Compound; Symmetry; Case; Method; Formation energy [eV]
Li2AgCl3; Immm; neutral silver self-interstitial, 30-atom cell, from the pure elements; GGA-PBEsol; 3.05
TiWAlC; P-3m1; neutral missing tungsten atom, 32-atom cell, from the pure elements; DFT-LDA; 1.13